{"formula": "InO", "sg": "I4/mmm, no. 139", "xc": "revPBE0", "calculated minimum direct band gap [eV]": 2.303}
{"formula": "TiZn", "sg": "P4/nmm, no. 129", "case": "same cell size and shape as TiAg", "xc": "r²SCAN", "lowest ω_opt(Γ) (< 0 if imaginary) [1/cm]": 94.73}
{"formula": "AgCaGe₂Pt", "sg": "I4̄m2, no. 119", "xc": "PBEsol", "remark": "without LO-TO splitting", "ω_max(Γ) [1/cm]": 246}
{"formula": "Ga3SnCN3", "sg": "Pm", "xc": "r²SCAN+D3(BJ)-ATM", "ΔHf [eV atom⁻¹]": -0.24}